Computed values

Task: estimate the GGA-PBEsol result for KSrIn3P4 in P-43m.
Answer: Voigt–Reuss–Hill shear modulus 8.60 GPa, Young's modulus (Voigt–Reuss–Hill average) 24.17 GPa, elastic stiffness constant C11 67.78 GPa, elastic stiffness constant C12 30.17 GPa and elastic stiffness constant C44 4.78 GPa

Q: What does mBJ give for GeSi2 in Cm?
A: The calculated lowest direct bandgap is 1.153 eV.

Q: What does GGA-PBE give for PbSbAsO6 in P312 (biaxially strained by -1% in the (0001) plane)?
A: The volume per atom is 14.1 Å3/atom.

Task: estimate the MACE-MPA-0 (machine-learned potential) result for TaTiO4 in Cmmm (biaxially strained by -1.5% in the (100) plane).
Answer: volume per atom 11.2 Å3/atom